DFT results

* SmPd₂Pb (space group Pmma), (001) facet: RPBE (remark: on (001), nearest to Pb) DFT-RPBE energy of side-by-side CH$_4$ dissociation products 1.61 eV
* Os$_4$GeSi$_3$ (space group #4), (100) slab: RPBE (remark: on (100), next to Os) DFT-RPBE energy of side-by-side CH$_4$ dissociation products 0.29 eV
* YNiIn$_2$ (space group #63), (135) slab: RPBE (remark: on (135), next to Ni and Y) DFT-RPBE energy of side-by-side CH$_4$ dissociation products 0.36 eV